| Crystal | Symmetry | Functional | Result |
|---|---|---|---|
| triclinic Zn<sub>3</sub>AsPO<sub>8</sub> | P1, #1 | HSE06 | hole mass (harmonic mean over directions) 2.034 m_e; median energy of the optical transitions 12.71 eV |
| trigonal rubidium silver selenide (RbAg<sub>3</sub>Se<sub>2</sub>) | P-3m1, #164 | AM05 | hole mass (harmonic mean over directions) 0.556 m_e |